Calculated properties

## MnNiRhSn (211) in F4̄3m, #216
r2SCAN results
surface formation energy: 1.57 J/m²

## N₃Sc₄Si (101̄1) in P6₃/mmc, #194
r2SCAN results
surface formation energy: 1.69 J/m²

## Al₃NZr₅ (213̄1) in P6₃/mcm, #193
r2SCAN results
surface formation energy: 1.91 J/m²

## Sr2RuNbO6 in I4/m, (001) surface
r2SCAN results
remark: perhaps lowered by a distortion
surface formation energy: 1.35 J/m²

## Mn₃Pt (101̄1) in P6₃/mmc, #194
r2SCAN results
surface formation energy: 1.76 J/m²

## As₂MgNd₂O₂Zn (100) in P4̄m2, #115
r2SCAN+rVV10 results
surface formation energy: 1.31 J/m²

## AlC₂Cr₄Ge (0001) in P6̄m2, #187
r2SCAN results
surface formation energy: 1.87 J/m²

## Mn5Ge in P-1, (010) surface
r2SCAN results
surface formation energy: 1.35 J/m²

## DyMgIn in P-62m, (21-31) surface
r2SCAN results
surface formation energy: 1.17 J/m²

## Ca₂P₂Se₆ (011) in P2₁/c, #14
r2SCAN results
surface formation energy: 0.23 J/m²

## Al₂IrO₆ (100) in Pnnm, #58
r2SCAN results
surface formation energy: 0.97 J/m²

## Li2Nd3In4 in Amm2, (011) surface
r2SCAN results
surface formation energy: 0.91 J/m²

## NaWO3 in Pm-3m, (310) surface
r2SCAN results
surface formation energy: 1.24 J/m²

## O₆PbTi₂ (110) in C2/m, #12
r2SCAN+U results
surface formation energy: 0.89 J/m²

## Ca₂O₅Te (102̄) in C2/c, #15
r2SCAN results
surface formation energy: 1.08 J/m²

## perovskite O₃VY (121) in Pnma, #62
r2SCAN+rVV10 results
surface formation energy: 1.70 J/m²